Simulation summary

- low-density a-InGaZnO4 (ρ = 5.53 g/cm³), O atom (bonded to 1 In, 1 Ga and 1 Zn; 2.50 Å from the defect) at an O vacancy holding one H (charge -1; as H on metal; the missing O was bonded to 2 In and 1 Zn; nearest metals Zn at 1.7 Å, In at 1.7 Å, In at 2.3 Å, Zn at 3.2 Å and In at 3.3 Å): HSE06 on r2SCAN geometries (remark: such values missed their lab check; a learned potential made the glass; metals trap two of the electrons, and in HSE06 such forms are almost never as stable as charge +1) ¹⁷O quadrupolar coupling constant C_Q 5.72 MHz
- amorphous ternary oxide containing indium and gallium in a mole ratio of 3 to 1, O atom (bonded to 4 In at 2.09 to 2.46 Å), defect-free, quenched sample 2: r2SCAN with semicore states (remark: such values missed their lab check; a learned potential made the glass) ¹⁷O quadrupolar coupling constant C_Q 1.34 MHz
- amorphous ternary oxide containing indium and zinc in a mole ratio of 1 to 3, O atom (bonded to 2 In and 2 Zn; 2.80 Å from the defect) at interstitial H (charge -1; as a hydroxyl; nearest metals Zn at 2.3 Å, Zn at 2.3 Å, Zn at 2.4 Å, Zn at 2.5 Å and Zn at 2.7 Å): r²SCAN (remark: such values missed their lab check; a learned potential made the glass; it may ionize in a larger cell; metals trap two of the electrons, and in HSE06 such forms are almost never as stable as charge +1; includes a lasting rearrangement of the glass) ¹⁷O quadrupolar coupling constant C_Q -1.11 MHz, EFG tensor asymmetry 0.69
- amorphous In-Ga-Zn-O (In:Ga:Zn = 1:1:4), O atom (bonded to 1 Ga and 3 Zn; 3.62 Å from the defect) at interstitial H (charge -1; as a hydroxyl; nearest metals Zn at 2.5 Å, Zn at 2.5 Å, Zn at 2.5 Å, Zn at 2.6 Å and Zn at 3.1 Å): HSE06 on r2SCAN geometries (remark: such values missed their lab check; a learned potential made the glass; metals trap two of the electrons, and in HSE06 such forms are almost never as stable as charge +1) ¹⁷O quadrupolar coupling constant C_Q 2.01 MHz
- amorphous Ga2O3, O atom (bonded to 3 Ga at 1.81 to 1.92 Å), defect-free, quenched sample 3: r2SCAN with semicore states (remark: such values missed their lab check; a learned potential made the glass) ¹⁷O quadrupolar coupling constant C_Q 4.39 MHz